{"formula": "Tl4CrI6", "sg": "P4/mnc", "xc": "r2SCAN+U+rVV10", "site-resolved magnetic moment (Cr) [μ_B]": 3.72}
{"formula": "Li4RuSiO6", "sg": "C2", "xc": "r2SCAN", "site-resolved magnetic moment (Ru) [μ_B]": 1.16}
{"formula": "cubic VTa3Ba4O12", "sg": "Im-3m", "xc": "r2SCAN+U", "site-resolved magnetic moment (Ta) [μ_B]": -0.08, "site-resolved magnetic moment (V) [μ_B]": 2.03}
{"formula": "monoclinic Pd2Sc3Y2", "sg": "C2/m", "xc": "r2SCAN", "site-resolved magnetic moment (Y) [μ_B]": 0.21, "site-resolved magnetic moment (Pd) [μ_B]": 0.05}
{"formula": "USnN", "sg": "P4/nmm", "xc": "r2SCAN", "site-resolved magnetic moment (U) [μ_B]": 1.54, "site-resolved magnetic moment (Sn) [μ_B]": -0.04, "site-resolved magnetic moment (N) [μ_B]": -0.12}
{"formula": "CdTcF6", "sg": "R-3", "xc": "r2SCAN", "site-resolved magnetic moment (Tc) [μ_B]": 1.74, "site-resolved magnetic moment (F) [μ_B]": 0.06}
{"formula": "K3Ca2PtO6", "sg": "C2/m", "xc": "r2SCAN", "site-resolved magnetic moment (Pt) [μ_B]": 0.34}
{"formula": "tetragonal CuNiCo2", "sg": "P4mm", "xc": "r2SCAN", "site-resolved magnetic moment (Ni) [μ_B]": 0.65}
{"formula": "orthorhombic ZnNi2Fe", "sg": "Cmmm", "xc": "r2SCAN", "site-resolved magnetic moment (Fe) [μ_B]": 3.11, "site-resolved magnetic moment (Ni) [μ_B]": 0.62, "site-resolved magnetic moment (Zn) [μ_B]": -0.03}
{"formula": "Rb3MoCl6", "sg": "P-31c", "xc": "r2SCAN+U+rVV10", "site-resolved magnetic moment (Mo) [μ_B]": 2.18}
{"formula": "HfRu4Zn2Ge", "sg": "P4/mmm", "xc": "r2SCAN", "site-resolved magnetic moment (Hf) [μ_B]": -0.04, "site-resolved magnetic moment (Ru) [μ_B]": 0.28}
{"formula": "MnRh4Ga3", "sg": "Pmmm", "xc": "r2SCAN", "site-resolved magnetic moment (Mn) [μ_B]": 3.97}
{"formula": "monoclinic RhCuSr3O6", "sg": "C2/c", "xc": "r2SCAN", "site-resolved magnetic moment (Cu) [μ_B]": 0.59, "site-resolved magnetic moment (Rh) [μ_B]": -0.49}
{"formula": "orthorhombic VCu2Cs2Te4", "sg": "C222", "xc": "r2SCAN+rVV10", "site-resolved magnetic moment (V) [μ_B]": 1.43, "site-resolved magnetic moment (Te) [μ_B]": -0.06}
{"formula": "monoclinic MnNiIO6", "sg": "C2/c", "xc": "r2SCAN+U", "site-resolved magnetic moment (Ni) [μ_B]": 1.62, "site-resolved magnetic moment (Mn) [μ_B]": 3.65}
{"formula": "orthorhombic VNiTaS4", "sg": "Imma", "xc": "r2SCAN", "site-resolved magnetic moment (Ni) [μ_B]": -0.61, "site-resolved magnetic moment (Ta) [μ_B]": 0.13, "site-resolved magnetic moment (V) [μ_B]": 1.90}